First-principles data

According to hybrid DFT (HSE06), a fluorine-on-oxygen substitution adjacent to an yttrium-on-zirconium substitution in monoclinic zirconium(IV) oxide (charge +1, spin 1/2, on the O site with 3 Zr at a mean 2.09 Å, about C1 symmetry, nucleus: Zr with 7 O at 2.05 to 2.28 Å, 2.18 Å from the atom with the most spin) (remark: the isotropic part lacks core polarization) has a Zr-91 spin-dipolar hyperfine constant A_dip (A∥ = A_iso + 2A_dip) of 0.57 MHz. At the hybrid DFT (HSE06) level, a silicon-on-hafnium substitution adjacent to a silicon-on-hafnium substitution in ordered Hf0.5Zr0.5O2 [Pc, #7] (polar orthorhombic phase, Hf and Zr in alternate (001) planes, charge -1, spin 1/2, about C1 symmetry, nucleus: Zr with 8 O at 2.15 to 2.62 Å, with the most spin) (remark: hardly checked against measurements for such a metal; this charge is never the stable one; the orbital term is left out, and may be large; the isotropic part lacks core polarization) shows a Zr-91 spin-dipolar hyperfine constant A_dip (A∥ = A_iso + 2A_dip) of -20.5 MHz. According to PBEsol on HSE06 geometries, a scandium-on-hafnium substitution adjacent to a zirconium-on-hafnium substitution in monoclinic hafnium(IV) oxide [P2_1/c, #14] (charge 0, spin 1/2, about C1 symmetry, nucleus: Zr with 7 O at 2.02 to 2.28 Å, part of the defect, 3.77 Å from the atom with the most spin) (remark: the isotropic part lacks core polarization) has a Zr-91 spin-dipolar hyperfine constant A_dip (A∥ = A_iso + 2A_dip) of -0.05 MHz. At the DD-PBE0 on HSE06 geometries level, an oxygen vacancy in zirconium(IV) silicate [I4_1/amd, #141] (charge +1, spin 1/2, about Cs symmetry, nucleus: Zr with 8 O at 2.11 to 2.29 Å, 3.66 Å from the atom with the most spin) (remark: this charge is never the stable one; the isotropic part lacks core polarization) shows a Zr-91 spin-dipolar hyperfine constant A_dip (A∥ = A_iso + 2A_dip) of -2.18 MHz. At the DD-PBE0 on HSE06 geometries level, an yttrium-on-aluminum substitution adjacent to a zirconium-on-aluminum substitution in sapphire (aluminum(III) oxide) (charge -1, spin 1, about C1 symmetry, nucleus: Zr with 6 O at 2.09 to 2.22 Å, part of the defect and with the most spin) (remark: hardly checked against measurements for such a metal; the orbital term is left out, and may be large; the isotropic part lacks core polarization) shows a Zr-91 spin-dipolar hyperfine constant A_dip (A∥ = A_iso + 2A_dip) of -11.4 MHz. According to PBEsol on HSE06 geometries, a zirconium-on-silicon substitution adjacent to a zirconium-on-silicon substitution in low quartz (silicon(IV) oxide) (charge -1, spin 1/2, about C1 symmetry, nucleus: Zr with 4 O at 1.97 to 1.99 Å, part of the defect and with the most spin) (remark: hardly checked against measurements for such a metal; a lower, rearranged state exists; the orbital term is left out, and may be large; the isotropic part lacks core polarization) has a Zr-91 spin-dipolar hyperfine constant A_dip (A∥ = A_iso + 2A_dip) of -13.9 MHz. At the DD-PBE0 on HSE06 geometries level, a zirconium-on-lanthanum substitution in hexagonal lanthanum sesquioxide [P-3m1, #164] (charge 0, spin 1/2, about Cs symmetry, nucleus: Zr with 5 O at 2.06 to 2.17 Å, part of the defect and with the most spin) (remark: hardly checked against measurements for such a metal; this charge is never the stable one; the orbital term is left out, and may be large; the isotropic part lacks core polarization) shows a Zr-91 spin-dipolar hyperfine constant A_dip (A∥ = A_iso + 2A_dip) of -6.98 MHz. According to PBEsol on HSE06 geometries, a hafnium-on-aluminum substitution adjacent to a zirconium-on-aluminum substitution in wurtzite aluminium nitride [P6_3mc, #186] (charge +1, spin 1/2, about C1 symmetry, nucleus: Zr with 4 N at 2.04 to 2.10 Å, part of the defect and with the most spin) (remark: hardly checked against measurements for such a metal; the orbital term is left out, and may be large; the isotropic part lacks core polarization) has a Zr-91 spin-dipolar hyperfine constant A_dip (A∥ = A_iso + 2A_dip) of -25.3 MHz.